Simulation summary

Calculations on an In atom (bonded to 5 O; 3.60 Å from the defect) at an O vacancy (charge 0; the missing O was bonded to 1 In, 1 Ga and 1 Zn; nearest metals Ga at 1.5 Å, Zn at 1.7 Å, In at 2.3 Å, Zn at 3.0 Å and Zn at 3.2 Å) in low-density amorphous structure of InGaZnO$_{4}$ at 5.24 grams per cubic centimetre with LAK on r2SCAN geometries (remark: such values missed their lab check, which had only other elements; a learned potential made the glass; the structure isn't a minimum in HSE06) yield a C_Q(¹¹⁵In) of -166 MHz.